We ran r2SCAN on HSE06 geometries on the (Zr_Al–V_Al) defect complex in wurtzite aluminum nitride (charge -1, spin 1/2, about C1 symmetry, nucleus: Al with 4 N at 1.88 to 1.90 Å, 4.6 Å from the atom with the most spin) and found that its e²qQ/h of ²⁷Al is 2.24 MHz and its site spin magnetisation (Voronoi-cell integration) is 0.004 electrons. We ran HSE06 on r2SCAN geometries on interstitial Pd at the 30° Shockley partial in Ge (Fd-3m) (Burgers vector 1/6⟨112⟩, line along ⟨110⟩, glide plane (111), core structure: glide set, with its core atoms paired along the line, one defect per 16.1 Å of line) (remark: the same calculation in r2SCAN missed its lab check in Si; an electronic state is unsure) and found that its segregation energy to the dislocation for charge state 0, sign chosen so that positive means attraction is 0.74 eV. When the band of the C-C stretch of CH bonded to two C (mixed with the bend of CH bonded to two C; the 2nd highest in wavenumber of 4 such; one mode per cell) at the reacting site after the step Si-H* + SiPh(OMe)3 → Si-SiPh(OMe)2* + MeOH on H-saturated Si(100)-2×1 (two H per dimer, one on each Si) (cell covering 1.2 square nanometres) is calculated with PBEsol (remark: the product may have lower forms), the mean internuclear distance r of the bonds taking part in the stretch is 1.396 Å. We ran PBEsol on Y diffusion along the Rh(111)/O-terminated α-quartz SiO2(0001) coincidence interface (periodic interface cell with 13:4 surface cells, 13.9° between the lattices, SiO2 strain -1.5% × -1.5%) (remark: the same calculation in r2SCAN missed its lab check; an idealized interface; metastable, as the host can rebuild around the defect; the defect probably lies lower away from the interface) and found that its excess energy of interstitial or interstitialcy Y over the most favorable Y state there is 1.38 eV.